## Al1 Se1 (space group C2/m), nanosheet, 5L
LDA results
calculated band gap: 1.16 eV

## (100)-oriented Mo2 Nb2 W1 surface (space group C2/m), t$_{film}$ = 13.0 Å
PBEsol results
work function: 3.76 eV

## Al1 Ga2 N4 Sc1 (space group Cm)
PBE results
mean distance from Sc to its 6 nearest neighbours: 2.206 Å
mean distance from Ga to its 6 nearest neighbours: 2.148 Å

## CsRbH2 (space group R-3m), (11-20) surface, 4.4 Å film
PET-OMAD-S+D3(BJ) (machine-learned potential) results
surface energy: 0.31 J/m²